First-principles data

[r2SCAN+rVV10] TiO2 glass, reaction Ti-O + NH3 → Ti-NH2 + H-O of one molecule with one Ti-O bond, final state, one representative site with initial d(Ti–O) = 1.82 Å and ∠Ti–O–Ti = 146°, attacked Ti neighbors 5 O, leaving O neighbors 2 Ti (remark: a learned potential made the glass; other bonds change too; the attacked bond doesn't fully break): separation between the Ti under attack and the departing O = 2.04 angstrom, distance between the attacked Ti and the N of the molecule = 2.13 angstrom, distance between the attacking molecule's nitrogen and the transferring hydrogen = 3.81 angstrom, leaving O–transferred H separation = 0.98 angstrom